First-principles data

Task: estimate the r2SCAN meta-GGA result for a chlorine atom occupying a tellurium lattice site in Sc2AsTe (No. 166) (1 in 7).
Answer: density of electronic states g(E) within roughly 0.4 eV on either side of the Fermi level 0.473 states/eV per atom

Task: estimate the optPBE-vdW result for Si substituting for Cu in T′-La2CuO4 (I4/mmm) (1 in 5) (remark: doubtful: it includes the strain energy of another functional's geometry).
Answer: substitutional energy -4.3 eV

Q: What does r2SCAN meta-GGA give for SnGe2Si5 (No. 111)?
A: The lattice parameter along the a axis is 5.638 angstrom, the unit cell dimension c is 5.631 angstrom, the theoretical density is 3.752 g/cm^3, the ⟨dNN⟩ is 2.413 angstrom and the mean interatomic distance between germanium and its 4 nearest neighbouring atoms is 2.423 angstrom.

Task: estimate the r2SCAN meta-GGA result for C substituting for B in V5BGe3 (P63/mcm) (1 in 4).
Answer: substitutional energy 0.4 eV

Q: What does DFT (PBEsol) give for a silver atom occupying an indium lattice site in InGdO3 (No. 185) (1 in 6)?
A: The M_tot per cell is 42 Bohr magnetons and the highest spin magnetic moment among all atomic sites is 6.863 Bohr magnetons.

Q: What does r2SCAN meta-GGA give for neutral antisite selenium on the tellurium sublattice in Rb4SeTe (No. 166) (24-atom cell)?
A: The mean radial shift ⟨Δr⟩ of the defect's first neighbours (negative if inward) is -0.105 angstrom and the maximum change in position of a host atom is 0.109 angstrom.

Task: estimate the GW (G₀W₀@r2SCAN) result for a neutral vacant tellurium site (next to 4 Cd) in Hg2Cd3Se2Te3 (No. 8) (30-atom cell).
Answer: computed largest energy gap near the Fermi level 1.343 eV and computed energy of the lowest unoccupied state relative to the highest occupied state 1.343 eV

Task: estimate the r2SCAN+SOC result for a zinc atom occupying an aluminum lattice site (site 1 of 4) in Al4Ga4N7As (No. 8) (1 in 8).
Answer: density of electronic states g(E) within roughly 0.4 eV on either side of the Fermi level 0.017 states/eV per atom